DFT results

DFT-r2SCAN gives Sc3Pd4Ga [P4/mmm] a mean Bader charge (Sc) of 1.61 e, a mean Bader charge (Pd) of -1.26 e and a mean Bader charge (Ga) of 0.20 e.

DFT-r2SCAN gives Sc2GeTe [R-3m] a mean Bader charge (Sc) of 1.60 e, a mean Bader charge (Ge) of -1.91 e and a mean Bader charge (Te) of -1.30 e.

r²SCAN+rVV10 gives monoclinic RbNa4I5 [C2/m] a mean Bader charge (Rb) of 0.80 e, a mean Bader charge (Na) of 0.87 e and a mean Bader charge (I) of -0.86 e.

DFT-r2SCAN gives monoclinic Pd2GeSi [P21/m] a mean Bader charge (Pd) of -0.50 e, a mean Bader charge (Ge) of 0.32 e and a mean Bader charge (Si) of 0.69 e.

r²SCAN+rVV10 gives BaAu4Bi2 [I4/mmm] a mean Bader charge (Ba) of 1.37 e, a mean Bader charge (Au) of -0.54 e and a mean Bader charge (Bi) of 0.40 e.

DFT-r2SCAN predicts that cubic Mo3Ni3C [Fd-3m] has a mean Bader charge (Mo) of 0.89 e, a mean Bader charge (Ni) of -0.37 e and a mean Bader charge (C) of -1.57 e.

r²SCAN+rVV10 gives monoclinic InTaSe4 [C2/m] a mean Bader charge (In) of 1.22 e, a mean Bader charge (Ta) of 1.96 e and a mean Bader charge (Se) of -0.80 e.

DFT-r2SCAN gives monoclinic YMg11Pd [C2/m] a mean Bader charge (Y) of 1.37 e, a mean Bader charge (Mg) of 0.81 e and a mean Bader charge (Pd) of -6.21 e.

DFT-r2SCAN gives orthorhombic RhIn2Sn [Cmcm] a mean Bader charge (Rh) of -0.91 e, a mean Bader charge (In) of 0.27 e and a mean Bader charge (Sn) of 0.37 e.

DFT-r2SCAN predicts that trigonal CePaCo2P2 [P-3m1] has a mean Bader charge (Ce) of 1.52 e, a mean Bader charge (Pa) of 1.62 e, a mean Bader charge (Co) of -0.40 e and a mean Bader charge (P) of -1.17 e.

DFT-r2SCAN predicts that orthorhombic Y3Ru2Si3 [Cmcm] has a mean Bader charge (Y) of 1.63 e, a mean Bader charge (Ru) of -1.34 e and a mean Bader charge (Si) of -0.74 e.

r²SCAN+rVV10 gives monoclinic C12H16Br2N4NiO4 [P21/c] a mean Bader charge (N) of -1.33 e, a mean Bader charge (H) of 0.32 e, a mean Bader charge (Ni) of 1.33 e, a mean Bader charge (C) of 0.43 e, a mean Bader charge (O) of -1.22 e and a mean Bader charge (Br) of -0.73 e.